crystal  space group  system  functional  remark  result
2H-WTe₂  -  -  AFQMC on cohesion (with the RPA's size correction)  -  E_coh (AFQMC) 4.70 eV per atom; correlation share of E_coh 82 %
Mn₄PbAs₂  #194  -  SCAN  -  V/N 18.8 Å3/atom
Sn₃NbTe₅  #38  -  r²SCAN+rVV10  -  V/N 30.4 Å3/atom
Pb₅Ti₆SnO₁₈  #12  -  HSE  -  computed band gap 2.81 eV
LiIn4As3  R-3m  -  r²SCAN+rVV10  -  crystallographic density Dx 5.46 g/cm^3; energy above the lowest-energy combination of other phases 107 meV/atom; crystal binding energy relative to isolated atoms 2.95 eV per atom; DOS(EF) 0.12 per eV per atom
K4MnCl6  R-3c  -  r²SCAN+U+rVV10  -  bulk modulus K 22 GPa
MgAuScSiS₄  #1  -  r²SCAN+rVV10  -  formation energy per atom -1.27 eV per atom
Ag₂ScSbO₅  #143  -  r²SCAN+rVV10  -  computed smallest direct band-gap energy Eg,dir 0.48 eV
V₉Cr₃Ni₄  #111  -  GGA-PBEsol  -  V/N 11.9 Å3/atom
ZnTa2N4  Pmn21  -  r²SCAN  -  crystallographic density Dx 9.82 g/cm^3; crystal binding energy relative to isolated atoms 6.16 eV per atom
Rb₃Cu₂Br₃Cl₆  #167  -  r²SCAN  -  net spin moment 0.00 μB per atom
AgCuTh2N2Te2  P-4m2  -  r²SCAN  with spin-orbit coupling  energy above the lowest-energy combination of other phases 31 meV/atom
Zr₆MnRu₃Al₂O₂  #99  (113) surface  r²SCAN  perhaps lowered by a distortion  surface energy per unit area 1.98 J m-2
Cs₈CrO₅(N₃)₃F  #1  (001) surface, spin polarisation off  r²SCAN+rVV10  perhaps lowered by a distortion  surface energy per unit area 0.29 J m-2
Mg₃In₂Te₆  #5  -  r²SCAN+rVV10  -  net spin moment 0.00 μB per atom
Sc₂HPO  #156  -  r²SCAN+D4  -  formation energy per atom -2.08 eV per atom
YIn3N4  Pbam  -  r²SCAN  -  crystallographic density Dx 7.10 g/cm^3; energy above the lowest-energy combination of other phases 234 meV/atom; crystal binding energy relative to isolated atoms 4.14 eV per atom
Co3MoN4  P-43m  (110) surface  r²SCAN  -  surface energy per unit area 1.62 J m-2
Ti₂TaN₂  #2  -  r²SCAN  -  net spin moment 0.00 μB per atom
Ta₂RhZn  #129  spin polarisation off  r²SCAN  -  formation energy per atom -0.36 eV per atom
Zn₄SiN₄  #11  -  r²SCAN  -  net spin moment 0.00 μB per atom
MoRe₄C₃  #187  -  r²SCAN  -  crystallographic density Dx 16.22 g/cm^3; energy above the lowest-energy combination of other phases 3 meV/atom; crystal binding energy relative to isolated atoms 7.43 eV per atom; DOS(EF) 0.23 per eV per atom
Cu₂OF₂  #15  -  r²SCAN+rVV10  -  modulus of rigidity 30 GPa; modulus of elasticity 83 GPa
HoNiPb5  Pmm2  -  r²SCAN  4f moments left out  net spin moment 0.00 μB per atom